## PtTeSe₄ in P1̄, #2, freestanding sheet, N = 3 layers
r2SCAN+D3(BJ) results
cleavage energy: 0.4 J/m2